Calculated properties

orthorhombic MoTaN$_2$ (Pmn2$_1$); LAK; density of states within about 0.2 eV of the Fermi level 0.487 states/eV per atom